{"formula": "LiTlCl4", "sg": "#82", "xc": "r²SCAN+rVV10", "lowest zone-centre optical mode frequency [cm^-1]": 56, "highest zone-centre vibrational frequency including the LO shift [cm^-1]": 394, "average frequency of the IR-active modes [cm^-1]": 76}
{"formula": "lithium hexafluoroarsenate", "sg": "#225", "xc": "r²SCAN+rVV10", "lowest zone-centre optical mode frequency [cm^-1]": -69, "highest zone-centre vibrational frequency including the LO shift [cm^-1]": 768}
{"formula": "K3Mg2Cl7", "sg": "I4/mmm", "xc": "r²SCAN+rVV10", "lowest zone-centre optical mode frequency [cm^-1]": 47, "highest zone-centre vibrational frequency including the LO shift [cm^-1]": 363, "average frequency of the IR-active modes [cm^-1]": 87}
{"formula": "RaHfSeS2", "sg": "#46", "xc": "r²SCAN+rVV10", "lowest zone-centre optical mode frequency [cm^-1]": -34, "highest zone-centre vibrational frequency including the LO shift [cm^-1]": 426}
{"formula": "KBOF2", "sg": "#14", "xc": "r²SCAN+rVV10", "lowest zone-centre optical mode frequency [cm^-1]": 40, "highest zone-centre vibrational frequency including the LO shift [cm^-1]": 1299}
{"formula": "Pd2AgH2", "sg": "#139", "xc": "DFT (r2SCAN)", "lowest zone-centre optical mode frequency [cm^-1]": 76, "maximum phonon frequency ω_max at the Gamma point (no NAC) [cm^-1]": 514}
{"formula": "demicheleite-(Br) (bismuth sulfobromide)", "xc": "r²SCAN+rVV10", "lowest zone-centre optical mode frequency [cm^-1]": 28, "highest zone-centre vibrational frequency including the LO shift [cm^-1]": 304, "average frequency of the IR-active modes [cm^-1]": 58}
{"formula": "Tl2ICl", "sg": "#225", "xc": "r²SCAN+rVV10", "lowest zone-centre optical mode frequency [cm^-1]": 39, "highest zone-centre vibrational frequency including the LO shift [cm^-1]": 126, "average frequency of the IR-active modes [cm^-1]": 39}
{"formula": "NaLi(BF4)2", "sg": "P-4", "xc": "r²SCAN+rVV10", "lowest zone-centre optical mode frequency [cm^-1]": -21, "highest zone-centre vibrational frequency including the LO shift [cm^-1]": 1148}
{"formula": "LuAgCdSe3", "sg": "#44", "xc": "r²SCAN+rVV10", "lowest zone-centre optical mode frequency [cm^-1]": 31, "highest vibrational frequency [cm^-1]": 205}
{"formula": "Cs3BAs2", "sg": "#71", "xc": "r²SCAN+rVV10", "lowest zone-centre optical mode frequency [cm^-1]": 10, "highest zone-centre vibrational frequency including the LO shift [cm^-1]": 1028}
{"formula": "lithium trifluoroberyllate", "sg": "#15", "xc": "r²SCAN+rVV10", "lowest zone-centre optical mode frequency [cm^-1]": 128, "highest zone-centre vibrational frequency including the LO shift [cm^-1]": 1040}
{"formula": "Cd2At2IO9(IO3)", "sg": "#4", "xc": "r²SCAN+D4", "lowest zone-centre optical mode frequency [cm^-1]": 39, "highest zone-centre vibrational frequency including the LO shift [cm^-1]": 790, "lowest principal static relative permittivity": 13.47}
{"formula": "TeSe", "sg": "#154", "xc": "r²SCAN+D4", "lowest zone-centre optical mode frequency [cm^-1]": 47, "highest zone-centre vibrational frequency including the LO shift [cm^-1]": 186}
{"formula": "CuSc(CN2)2", "sg": "#166", "xc": "r²SCAN+D4", "lowest zone-centre optical mode frequency [cm^-1]": 19, "highest zone-centre vibrational frequency including the LO shift [cm^-1]": 2333}
{"formula": "PdAl2S4", "sg": "#87", "xc": "r²SCAN+rVV10", "lowest zone-centre optical mode frequency [cm^-1]": 140, "highest zone-centre vibrational frequency including the LO shift [cm^-1]": 505}